Computed values

## Pt(111) (clean surface), surface Pt atom (bonded to 2 H and 9 Pt; 0.1 Å above the adsorbate-free surface's top heavy atom; one of 2 alike) beside reacted Si2H6 (split into 2 × SiH (on Pt) and 4 × H (on Pt)), adsorption density 0.94 nm⁻²
RPBE ΔSCF on r2SCAN+rVV10 geometries results
remark: its lab check passed, but had no case like this; other products may be lower
Pt 4f7/2 BE (vs. E_F, one-point calibration to experiment): 70.99 eV
Pt 4f7/2 binding energy shift relative to the substrate peak: -0.07 eV